Al7Li3Sb4Te8Zn2 (P1) by r²SCAN+rVV10 -> magnetization M 0.00 μ_B/atom
TiMoCoSi2 (Imm2) by DFT (r2SCAN) (remark: the magnetic order is undecided) -> magnetization M 0.00 μ_B/atom
KBaNbS4 (Pnma) by HSEsol -> magnetization M 0.00 μ_B/atom
B3NV4 (Cmcm) by DFT (r2SCAN) -> magnetization M 0.00 μ_B/atom
BaC9O6Zr12 (C2/m) by DFT (r2SCAN) -> magnetization M 0.00 μ_B/atom
Si3Zr5 (I4/mcm) by DFT (r2SCAN) -> magnetization M 0.00 μ_B/atom
K8S7W3 (R-3) by DFT (r2SCAN) -> magnetization M 0.00 μ_B/atom
BaSr2Mg2Cu2As2P2 (P-31m) by hybrid DFT (HSE06) -> magnetization M 0.00 μ_B/atom
Bi2Cl4S (P2_1/m) by r²SCAN+rVV10 -> magnetization M 0.00 μ_B/atom
Ge2RaSeSi2Sr2 (I4cm) by r²SCAN+rVV10 -> magnetization M 0.00 μ_B/atom
AsKS2Sc2 (P-3m1) by r²SCAN+rVV10 -> magnetization M 0.00 μ_B/atom
Nd2O7Pd2 (Fd-3m) by DFT (r2SCAN) (remark: 4f moments left out) -> magnetization M 0.00 μ_B/atom
strontium metaniobate (Pbcn) by hybrid DFT (HSE06) -> magnetization M 0.00 μ_B/atom
Ga2GeO5 (P-6) by DFT (r2SCAN) -> magnetization M 0.00 μ_B/atom
KReN2 (Cmce) by r²SCAN+rVV10 -> magnetization M 0.00 μ_B/atom
ZrAl3-type MnPd3 by DFT (r2SCAN) -> magnetization M 0.00 μ_B/atom
IrTaO4 (Fdd2) by hybrid DFT (HSE06) -> magnetization M 0.00 μ_B/atom
CFeNaO6Se (R3) by r²SCAN+U+rVV10 -> magnetization M 0.00 μ_B/atom
Al2S3 (R-3c) by DFT (r2SCAN) -> magnetization M 0.00 μ_B/atom
CuNi3Ti (P-3m1) by DFT (r2SCAN) -> magnetization M 0.00 μ_B/atom
K2Sr8Te9 (R-3m) by vdW-DF-cx -> magnetization M 0.00 μ_B/atom
AuLuO5Zn3 (R3m) by DFT (r2SCAN) -> magnetization M 0.00 μ_B/atom
AsGa2SbTe2Zn2 (Pm) by r²SCAN+rVV10 -> magnetization M 0.00 μ_B/atom
Al15In16MoSb31Te (Cm) by r²SCAN+rVV10 -> magnetization M 0.00 μ_B/atom
MnNi27O28 (C2/m) by r²SCANh (remark: the magnetic order is undecided) -> magnetization M 0.05 μ_B/atom
Bi12O19Sn (R3) by r²SCAN+rVV10 -> magnetization M 0.00 μ_B/atom
GdLiMg14Se16 (I4/mmm) by HSEsol (remark: the magnetic order is undecided) -> magnetization M 0.22 μ_B/atom
MgO6W2 (P4_2/mnm) by r²SCAN+rVV10 -> magnetization M 0.00 μ_B/atom
As3BO6 (P2_1) by hybrid DFT (HSE06) -> magnetization M 0.00 μ_B/atom
KMnS2 (I-42d) by DFT (r2SCAN) -> magnetization M 0.00 μ_B/atom
Th2N2Te (P-3m1) by hybrid DFT (HSE06) -> magnetization M 0.00 μ_B/atom
strontium zirconium selenide (Pnma) by DFT (r2SCAN) -> magnetization M 0.00 μ_B/atom